According to scalar-relativistic CCSD(T), an isolated pair of neutral Lu atoms (lowest electronic state found, spin-unrestricted) (remark: unlike r2SCAN's) has a net number of unpaired spins (1.2 Å apart) of 0.00, a net number of unpaired spins (1.8 Å apart) of 0.00 and a net number of unpaired spins (2.2 Å apart) of 2.